Computed values

Formula	Space group	Case	Functional	Remark	Result
monoclinic HgZn₂Mg₃O₆	C2	nitrogen at the oxygen position (site 2 of 3), site fraction 1/18	r2SCAN	-	net spin magnetization integrated over the cell 1 Bohr magnetons; highest spin moment of any atom 0.510 Bohr magnetons
rhombohedral MgCaS₂	R3̄m	copper at the magnesium position, site fraction 1/7	PBEsol	-	net spin magnetization integrated over the cell 0.999 Bohr magnetons; highest spin moment of any atom 0.387 Bohr magnetons
CuAu-type PtNi	-	neutral platinum antisite on the nickel site, 32 atoms per supercell	PBEsol	doubtful	net spin magnetization integrated over the cell 15.86 Bohr magnetons
monoclinic GeSi₂O₆	C2	aluminum at the germanium position, site fraction 1/4	LDA	doubtful	net spin magnetization integrated over the cell 0.000 Bohr magnetons; highest spin moment of any atom 0.000 Bohr magnetons